We ran r2SCAN+rVV10//rev-vdW-DF2 on Si–I bond scission in adsorbed SiI on Mo(110) with a Si precoverage of 16.9 × 10^14 cm⁻² (1.12 nm² of surface per periodic cell) (remark: the same calculation in rev-vdW-DF2 missed its lab check on clean surfaces' barriers; the barrier may be too high, as the path starts above the reactants' lowest state; the saddle has no imaginary mode on a rigid slab; the clean surface's value is doubtful) and found that its difference in gas-referenced transition-state energy between the covered and clean surfaces (covered − clean) is 1.89 eV.

When the reaction Ru(acac)3* → Ru(acac)2* + acac* on Ru(0001) precovered with 3.8 NH per nm² (1.59 nm² cell, acac: acetylacetonate) is calculated with optB88-vdW//rev-vdW-DF2 (remark: the same calculation in rev-vdW-DF2 missed its lab check on clean surfaces' barriers; the barrier may be too high, as the path starts above the reactants' lowest state; DFT didn't follow the whole path; the clean surface's value is doubtful), the difference in gas-referenced transition-state energy between the covered and clean surfaces (covered − clean) is 1.18 eV.